{"formula": "La4Co3FeO12", "sg": "P-1", "xc": "r2SCAN+U", "net magnetization [μB per atom]": 0.45}
{"formula": "trinickel silicide", "sg": "Pm3̄m, cubic", "xc": "r2SCAN meta-GGA", "net magnetization [μB per atom]": 0.00}
{"formula": "TiRe", "sg": "Pm3̄m, cubic", "xc": "r2SCAN meta-GGA", "net magnetization [μB per atom]": 0.00}
{"formula": "Mg3Se2S", "sg": "Cc", "xc": "HSE06 hybrid DFT", "net magnetization [μB per atom]": 0.00}
{"formula": "TaOsSi", "sg": "P6̄2m, hexagonal", "xc": "r2SCAN meta-GGA", "net magnetization [μB per atom]": 0.00}
{"formula": "CaInCrSe4", "sg": "Imma", "xc": "r2SCAN meta-GGA", "net magnetization [μB per atom]": 0.00}
{"formula": "Sm2CuMnO6", "sg": "P21/c", "xc": "HSE06 hybrid DFT", "remark": "4f moments left out", "net magnetization [μB per atom]": 0.40}
{"formula": "Sr2Pd3As3", "sg": "Cmcm", "xc": "r2SCAN meta-GGA", "net magnetization [μB per atom]": 0.00}
{"formula": "HoPtAs", "sg": "P63/mmc", "xc": "r2SCAN meta-GGA", "remark": "4f moments left out", "net magnetization [μB per atom]": 0.00}
{"formula": "Ca₃Se₂S", "sg": "Immm, orthorhombic", "xc": "r2SCAN meta-GGA", "net magnetization [μB per atom]": 0.00}
{"formula": "chalcopyrite BeSnAs₂", "xc": "HSE06 hybrid DFT", "net magnetization [μB per atom]": 0.00}
{"formula": "Li₅Ti₃O₈", "sg": "R3̄m, rhombohedral", "xc": "r2SCAN meta-GGA", "remark": "the magnetic order is undecided", "net magnetization [μB per atom]": 0.00}
{"formula": "Ra₃Sb₄", "sg": "Fdd2, orthorhombic", "xc": "r2SCAN+rVV10", "net magnetization [μB per atom]": 0.00}
{"formula": "BaMg₂₈CdZn₂O₃₂", "sg": "I4/mmm, tetragonal", "xc": "r2SCANh", "net magnetization [μB per atom]": 0.00}
{"formula": "MnNi₃Ga", "sg": "C2/c, monoclinic", "xc": "r2SCAN meta-GGA", "net magnetization [μB per atom]": 0.00}
{"formula": "Lu₂₄Cu₂₃TiO₇₂", "sg": "P1̄, triclinic", "xc": "r2SCAN+U", "remark": "the magnetic order is undecided", "net magnetization [μB per atom]": 0.01}
{"formula": "Ag₈Cd₁₆Ga₇AlS₃₂", "sg": "Cm, monoclinic", "xc": "r2SCANh", "net magnetization [μB per atom]": 0.00}
{"formula": "Mo₈Ga₄₁", "sg": "R3̄, rhombohedral", "xc": "revTPSS", "net magnetization [μB per atom]": 0.00}
{"formula": "Mo₂TeSe₃", "sg": "P3m1, trigonal", "xc": "r2SCAN+rVV10", "net magnetization [μB per atom]": 0.00}
{"formula": "dibromodichlorosilane", "sg": "P2₁/c, monoclinic", "xc": "r2SCAN+rVV10", "net magnetization [μB per atom]": 0.00}
{"formula": "NdSmS₃", "sg": "Pnma, orthorhombic", "xc": "HSE06 hybrid DFT", "remark": "4f moments left out", "net magnetization [μB per atom]": 0.00}
{"formula": "PrAgGa2", "sg": "R-3m", "xc": "r2SCAN meta-GGA", "remark": "4f moments left out", "net magnetization [μB per atom]": 0.00}
{"formula": "LiMg₃₂Pt₁₆Sn₁₅", "sg": "Fmm2, orthorhombic", "xc": "r2SCAN meta-GGA", "net magnetization [μB per atom]": 0.00}
{"formula": "Ca16Mg7MnBi16", "sg": "P1", "xc": "r2SCAN+rVV10", "remark": "the magnetic order is undecided", "net magnetization [μB per atom]": 0.00}
{"formula": "Rb2AgNbSe4", "sg": "Fddd", "xc": "r2SCAN+rVV10", "net magnetization [μB per atom]": 0.00}
{"formula": "Ca₂Bi₂Se₅", "sg": "P3̄m1, trigonal", "xc": "HSE06+D3", "net magnetization [μB per atom]": 0.00}
{"formula": "CaHf₄N₅", "sg": "I4/m, tetragonal", "xc": "r2SCAN meta-GGA", "net magnetization [μB per atom]": 0.00}
{"formula": "NdGaTe₂", "sg": "R3̄m, rhombohedral", "xc": "r2SCAN meta-GGA", "remark": "4f moments left out", "net magnetization [μB per atom]": 0.00}
{"formula": "Ni₃CdN", "sg": "Pm3̄m, cubic", "xc": "DFT-LDA", "net magnetization [μB per atom]": 0.00}
{"formula": "Na₂ZrNbSi₂O₈(PO₄)", "sg": "Cc, monoclinic", "xc": "r2SCAN meta-GGA", "net magnetization [μB per atom]": 0.00}
{"formula": "La₂Zn₆Ge₃", "sg": "P6̄2m, hexagonal", "xc": "r2SCAN meta-GGA", "net magnetization [μB per atom]": 0.00}
{"formula": "Zn₈SbO₅(BO₃)₂(OH)₃", "sg": "C2, monoclinic", "xc": "r2SCANh", "net magnetization [μB per atom]": 0.00}